HSE06 on r2SCAN geometries predicts that an O atom (bonded to 2 Ga and 2 Zn; 3.54 Å from the defect) at an O vacancy with one H 3.0 Å away (charge -1; as H on metal; the missing O was bonded to 1 In, 1 Ga and 1 Zn; the metals nearest to the vacant site are Zn at 1.6 Å, In at 2.0 Å, Ga at 2.5 Å, Zn at 3.1 Å and Zn at 3.5 Å) in amorphous InGaZnO4 cooled from the melt at 270 K/ps (remark: such values missed their lab check; a learned potential made the glass; it may ionize in a larger cell; metals trap two of the electrons, and in HSE06 such forms are almost never as stable as charge +1; includes a lasting rearrangement of the glass) has a ¹⁷O quadrupolar coupling constant C_Q of -2.54 MHz.

HSE06 on r2SCAN geometries gives an O atom (bonded to 2 In and 1 Zn at 1.92 to 2.11 Å) in a-InGaZnO (In:Ga:Zn = 3:2:1) (non-defective cell, melt-quench realization 3) (remark: such values missed their lab check; a learned potential made the glass) a ¹⁷O quadrupolar coupling constant C_Q of 3.87 MHz.

LAK on r2SCAN geometries gives an O atom (bonded to 3 In and 1 Zn; 3.21 Å from the defect) at interstitial H (charge -1; as H on metal; nearest metals Zn at 1.6 Å, Zn at 2.2 Å, Zn at 2.7 Å, In at 2.8 Å and Zn at 3.0 Å) in a-InZnO (In:Zn = 2:1) (remark: such values missed their lab check; a learned potential made the glass; usually not the lowest form at this charge; includes a lasting rearrangement of the glass) a ¹⁷O quadrupolar coupling constant C_Q of -1.44 MHz.

HSE06 on r2SCAN geometries predicts that an O atom (bonded to 3 Ga; 3.65 Å from the defect) at an O vacancy (charge +2; the missing O was bonded to 1 In and 2 Ga; nearest metals Ga at 1.7 Å, Ga at 2.3 Å, In at 2.5 Å, Ga at 3.0 Å and Ga at 3.2 Å) in amorphous In-Ga oxide (In:Ga = 1:5) (remark: such values missed their lab check; a learned potential made the glass) has a ¹⁷O quadrupolar coupling constant C_Q of 6.32 MHz.

r²SCAN gives an O atom (bonded to 2 In and 1 Ga; 3.84 Å from the defect) at an O vacancy holding two H (charge +2; as one H on metal and a hydroxyl; the missing O was bonded to 2 In and 2 Ga; nearest metals Ga at 2.0 Å, In at 2.3 Å, Ga at 2.3 Å, In at 3.0 Å and In at 3.3 Å) in a-InGaO (In:Ga = 1:1) (remark: such values missed their lab check; a learned potential made the glass) a ¹⁷O quadrupolar coupling constant C_Q of 4.92 MHz and an EFG asymmetry parameter η of 0.17.

HSE06 on r2SCAN geometries predicts that an O atom (bonded to 2 In and 1 Zn; to 3 In and 1 Zn without the defect; 2.94 Å from the defect) at an O vacancy holding one H (charge +1; as H on metal; the missing O was bonded to 1 In and 2 Zn; nearest metals Zn at 1.9 Å, Zn at 2.0 Å, In at 2.3 Å, Zn at 2.8 Å and Zn at 3.1 Å) in amorphous In-Ga-Zn oxide (In:Ga:Zn = 5:1:6) (remark: such values missed their lab check; a learned potential made the glass; includes a lasting rearrangement of the glass) has a ¹⁷O quadrupolar coupling constant C_Q of 2.46 MHz.

HSE06 on r2SCAN geometries gives an O atom (bonded to 5 Zn; 2.78 Å from the defect) at an O vacancy holding one H (charge -1; as H on metal; the missing O was bonded to 1 Ga and 3 Zn; nearest metals Zn at 1.5 Å, Ga at 1.7 Å, Zn at 2.0 Å, Zn at 2.3 Å and Ga at 3.5 Å) in a-InGaZnO (In:Ga:Zn = 1:3:6) (remark: such values missed their lab check; a learned potential made the glass; metals trap two of the electrons, and in HSE06 such forms are almost never as stable as charge +1) a ¹⁷O quadrupolar coupling constant C_Q of 3.64 MHz.

HSE06 on r2SCAN geometries gives an O atom (bonded to 1 In, 1 Ga and 1 Zn; 2.68 Å from the defect) at interstitial H (charge +1; as a hydroxyl; nearest metals Zn at 2.3 Å, Ga at 2.5 Å, Ga at 2.6 Å, In at 2.6 Å and In at 2.9 Å) in amorphous In-Ga-Zn oxide (In:Ga:Zn = 2:1:3) (remark: such values missed their lab check; a learned potential made the glass) a ¹⁷O quadrupolar coupling constant C_Q of 4.22 MHz.

LAK on r2SCAN geometries gives an O atom (bonded to 1 In and 2 Zn; 2.61 Å from the defect) at an O vacancy holding one H (charge -1; as H on metal; the missing O was bonded to 2 In, 1 Ga and 1 Zn; nearest metals In at 1.7 Å, Ga at 1.8 Å, Zn at 2.3 Å, In at 2.5 Å and Zn at 3.8 Å) in amorphous In-Ga-Zn oxide (In:Ga:Zn = 4:1:1) (remark: such values missed their lab check; a learned potential made the glass; metals trap two of the electrons, and in HSE06 such forms are almost never as stable as charge +1) a ¹⁷O quadrupolar coupling constant C_Q of 4.07 MHz.

LAK on r2SCAN geometries gives an O atom (bonded to 3 Ga; 3.74 Å from the defect) at interstitial H (charge -1; as H on metal; nearest metals Ga at 1.7 Å, Zn at 1.7 Å, Ga at 3.0 Å, Ga at 3.1 Å and Ga at 3.2 Å) in a-GaZnO (Ga:Zn = 5:1) (remark: such values missed their lab check; a learned potential made the glass; usually not the lowest form at this charge; includes a lasting rearrangement of the glass) a ¹⁷O quadrupolar coupling constant C_Q of 4.66 MHz.

r²SCAN predicts that an O atom (bonded to 1 In, 1 Ga and 1 Zn at 1.83 to 2.06 Å) in a-InGaZnO (In:Ga:Zn = 1:4:1) (non-defective cell, melt-quench realization 3) (remark: such values missed their lab check; a learned potential made the glass) has a ¹⁷O quadrupolar coupling constant C_Q of 5.40 MHz and an EFG asymmetry parameter η of 0.27.

r²SCAN gives an O atom (bonded to 3 Ga; 3.88 Å from the defect) at interstitial H (charge +1; as a hydroxyl; nearest metals Zn at 2.4 Å, Ga at 2.5 Å, Ga at 2.8 Å, Ga at 2.8 Å and Ga at 2.9 Å) in a-GaZnO (Ga:Zn = 2:1) (remark: such values missed their lab check; a learned potential made the glass; includes a lasting rearrangement of the glass) a ¹⁷O quadrupolar coupling constant C_Q of 4.38 MHz and an EFG asymmetry parameter η of 0.59.

LAK on r2SCAN geometries predicts that an O atom (bonded to 2 In and 2 Ga; 3.01 Å from the defect) at an O vacancy holding one H (charge +1; as H on metal; the missing O was bonded to 3 Ga; nearest metals Ga at 1.9 Å, Ga at 2.3 Å, Ga at 2.7 Å, Ga at 2.9 Å and Ga at 2.9 Å) in amorphous In-Ga oxide (In:Ga = 1:2) (remark: such values missed their lab check; a learned potential made the glass) has a ¹⁷O quadrupolar coupling constant C_Q of 3.82 MHz.

HSE06 on r2SCAN geometries gives an O atom (bonded to 3 In and 1 Zn; 3.39 Å from the defect) at an O vacancy (charge 0; the missing O was bonded to 2 In and 1 Ga; nearest metals In at 1.5 Å, In at 2.0 Å, Ga at 2.1 Å, Ga at 3.2 Å and Zn at 3.4 Å) in a-InGaZnO (In:Ga:Zn = 2:1:2) (remark: such values missed their lab check; a learned potential made the glass) a ¹⁷O quadrupolar coupling constant C_Q of -2.04 MHz.

r²SCAN gives an O atom (neighbours Zn at 2.05 Å (which has 5 O), In at 2.14 Å (5 O), In at 2.17 Å (6 O), In at 2.17 Å (5 O); 3.39 Å from the defect) at an O vacancy (charge +2; the missing O was bonded to 3 In and 1 Zn; nearest metals Zn at 1.3 Å, In at 2.3 Å, In at 2.4 Å, In at 2.9 Å and Zn at 3.2 Å) in a-InZnO (In:Zn = 5:1) (remark: such values missed their lab check; a learned potential made the glass; includes a lasting rearrangement of the glass) a ¹⁷O quadrupolar coupling constant C_Q of 2.62 MHz and an EFG asymmetry parameter η of 0.65.

LAK on r2SCAN geometries gives an O atom (bonded to 3 In and 1 Ga; to 2 In and 1 Ga without the defect; 3.04 Å from the defect) at an O vacancy with one H 3.4 Å away (charge -1; as H on metal; the missing O was bonded to 3 In and 1 Zn; the metals nearest to the vacant site are Ga at 1.6 Å, In at 1.7 Å, In at 2.4 Å, Zn at 3.0 Å and In at 3.6 Å) in a-InGaZnO (In:Ga:Zn = 2:1:1) (remark: such values missed their lab check; a learned potential made the glass; metals trap two of the electrons, and in HSE06 such forms are almost never as stable as charge +1) a ¹⁷O quadrupolar coupling constant C_Q of 3.79 MHz.

HSE06 on r2SCAN geometries predicts that an O atom (bonded to 3 In and 1 Ga; 2.85 Å from the defect) at an O vacancy (charge 0; the missing O was bonded to 4 In; nearest metals In at 1.8 Å, In at 2.1 Å, In at 2.4 Å, In at 2.6 Å and In at 3.8 Å) in amorphous In-Ga-Zn oxide (In:Ga:Zn = 3:1:1) (remark: such values missed their lab check; a learned potential made the glass) has a ¹⁷O quadrupolar coupling constant C_Q of -3.14 MHz.

LAK on r2SCAN geometries predicts that an O atom (bonded to 2 Ga and 1 Zn; 3.44 Å from the defect) at an O vacancy holding one H (charge -1; as H on metal; the missing O was bonded to 2 In and 1 Ga; nearest metals Zn at 1.6 Å, Ga at 1.7 Å, In at 2.3 Å, In at 2.5 Å and In at 3.7 Å) in amorphous In-Ga-Zn oxide (In:Ga:Zn = 1:2:1) (remark: such values missed their lab check; a learned potential made the glass; metals trap two of the electrons, and in HSE06 such forms are almost never as stable as charge +1) has a ¹⁷O quadrupolar coupling constant C_Q of 4.15 MHz.

HSE06 on r2SCAN geometries predicts that an O atom (bonded to 3 In and 1 Ga; 2.56 Å from the defect) at an O vacancy (charge 0; the missing O was bonded to 2 In and 1 Ga; nearest metals Ga at 1.7 Å, In at 1.9 Å, In at 2.4 Å, In at 3.0 Å and Ga at 3.1 Å) in a-InGaO (In:Ga = 2:1) (remark: such values missed their lab check; a learned potential made the glass) has a ¹⁷O quadrupolar coupling constant C_Q of 1.81 MHz.

HSE06 on r2SCAN geometries predicts that an O atom (bonded to 3 Ga; 3.60 Å from the defect) at interstitial H (charge -1; as a hydroxyl; nearest metals Ga at 2.4 Å, Ga at 2.6 Å, Ga at 3.0 Å, Ga at 3.4 Å and Ga at 3.4 Å) in amorphous Ga2O3 (a-Ga2O3) (remark: such values missed their lab check; a learned potential made the glass; metals trap two of the electrons; includes a lasting rearrangement of the glass) has a ¹⁷O quadrupolar coupling constant C_Q of 6.51 MHz.

r²SCAN gives an O atom (bonded to 1 In and 2 Zn; to 1 In and 3 Zn without the defect; 2.41 Å from the defect) at an O vacancy (charge +2; the missing O was bonded to 2 In and 1 Zn; nearest metals In at 2.1 Å, Zn at 2.2 Å, In at 2.3 Å, Zn at 2.6 Å and Zn at 3.2 Å) in a-InZnO (In:Zn = 1:2) (remark: such values missed their lab check; a learned potential made the glass) a ¹⁷O quadrupolar coupling constant C_Q of 2.73 MHz and an EFG asymmetry parameter η of 0.83.

LAK on r2SCAN geometries gives an O atom (bonded to 1 In and 2 Ga; 3.55 Å from the defect) at interstitial H (charge -1; as a hydroxyl; nearest metals Zn at 2.4 Å, Zn at 2.5 Å, In at 2.6 Å, Ga at 2.9 Å and Ga at 3.3 Å) in a-InGaZnO (In:Ga:Zn = 2:3:1) (remark: such values missed their lab check; a learned potential made the glass; metals trap two of the electrons, and in HSE06 such forms are almost never as stable as charge +1; includes a lasting rearrangement of the glass) a ¹⁷O quadrupolar coupling constant C_Q of 4.04 MHz.

HSE06 on r2SCAN geometries predicts that an O atom (bonded to 1 In and 3 Ga at 1.89 to 2.16 Å) in a-InGaO (In:Ga = 3:1) (non-defective cell, melt-quench realization 5) (remark: such values missed their lab check; a learned potential made the glass) has a ¹⁷O quadrupolar coupling constant C_Q of 2.46 MHz.

r²SCAN predicts that an O atom (bonded to 4 Zn at 1.92 to 2.01 Å) in a-InZnO (In:Zn = 1:1) (non-defective cell, melt-quench realization 5) (remark: such values missed their lab check; a learned potential made the glass) has a ¹⁷O quadrupolar coupling constant C_Q of -2.72 MHz and an EFG asymmetry parameter η of 0.57.